- amorphous Ga-Zn oxide (Ga:Zn = 1:5), Zn atom (bonded to 4 O; 3.43 Å from the defect) at an O vacancy holding one H (charge +1; as H on metal; the missing O was bonded to 4 Zn; nearest metals Zn at 1.8 Å, Zn at 1.9 Å, Zn at 2.6 Å, Zn at 2.7 Å and Zn at 3.1 Å): LAK on r2SCAN geometries (remark: such values missed their lab check; a learned potential made the glass) QCC C_Q for Zn-67 -12.9 MHz
- indium zinc oxide (amorphous, 1 In per 5 Zn), Zn atom (neighbours O at 1.94, 2.00 and 2.02 Å; H at 1.61 Å; nearest metal In at 2.85 Å; 1.61 Å from the defect) at an O vacancy with one H 4.0 Å away (charge -1; as H on metal; the missing O was bonded to 4 Zn; the metals nearest to the vacant site are In at 1.9 Å, Zn at 2.0 Å, Zn at 2.0 Å, Zn at 2.0 Å and In at 3.2 Å): LAK on r2SCAN geometries (remark: such values missed their lab check; a learned potential made the glass; it may ionize in a larger cell; metals trap two of the electrons, and in HSE06 such forms are almost never as stable as charge +1) QCC C_Q for Zn-67 11.5 MHz, asymmetry parameter of the nuclear quadrupole interaction 0.85
- gallium zinc oxide (amorphous, 1 Ga per 2 Zn), Zn atom (bonded to 5 O at 1.94 to 2.10 Å), defect-free, quenched sample 3: LAK on r2SCAN geometries (remark: such values missed their lab check; a learned potential made the glass) QCC C_Q for Zn-67 14.9 MHz